Simulation summary

Q: What does DFT-PBEsol give for orthorhombic Bi2S2Se (Pnnm, #58)?
A: The formation energy is -0.32 eV per atom.